First-principles data

Within DFT (PBEsol), NbTa<sub>2</sub>SiC<sub>4</sub> (P3m1) is found to have an E<sub>form</sub> of 0.04 eV atom⁻¹.
Within r2SCAN+D3(BJ), C<sub>10</sub>H<sub>2</sub>I<sub>2</sub>O<sub>2</sub>S<sub>2</sub> (P2<sub>1</sub>/c) (at 1.5 GPa) (remark: without LO-TO splitting) is found to have a top zone-centre optical mode of 3211 cm⁻¹.
Within MACE-MPA-0 (machine-learned potential), YTiNO<sub>2</sub> (I2<sub>1</sub>2<sub>1</sub>2<sub>1</sub>) is found to have a bulk modulus B of 189 GPa.
Within HSE06+D3(BJ), As4SeO7 (P-1) is found to have a calculated energy band gap of 3.19 eV.
Within r2SCAN+rVV10, CS<sub>2</sub> (P4<sub>2</sub>/mnm) (at 4 GPa) (remark: doubtful) is found to have a hole effective mass (harmonic mean over directions) of 0.638 mₑ.
Within MS-B86bl, Pt<sub>2</sub>Ni<sub>3</sub>CuAl<sub>6</sub> (Amm2) (remark: doubtful: it includes the strain energy of another functional's geometry) is found to have an E<sub>form</sub> of -0.74 eV atom⁻¹.
LiZrCoPb (P4/nmm) was studied in HSE12, where its mean density of states in a window of roughly ±0.4 eV centred on E<sub>F</sub> equals 0.273 states/eV per atom.
Within DFT (PBEsol), Pd<sub>8</sub>Sn<sub>3</sub> (C2/m) (+1.5% uniaxial strain along [100]) is found to have a strain energy of 0.785 meV per atom and a tension-positive uniaxial stress of 1.199 GPa.
KPuCO<sub>5</sub> (P6<sub>3</sub>/mmc) was studied in DFT (PBEsol), where its maximum atom-resolved spin moment equals 2.366 μ_B.
SrLi<sub>2</sub>Pd (Cmcm) was studied in MACE-MPA-0 (machine-learned potential), where its softest optical mode frequency at q = 0 (negative if unstable) equals 46.39 cm⁻¹.
GeSe<sub>2</sub> (P4<sub>1</sub>2<sub>1</sub>2) was studied in r2SCAN-L, where its hole effective mass (harmonic mean over directions) equals 0.698 mₑ.
BaSe2O (P-421m) was studied in M06-SX, where its calculated energy band gap equals 1.32 eV.